We ran r2SCAN on wolframite-type ScTaO4 [P2/c] and found that its ΔEf is -3.49 eV atom⁻¹.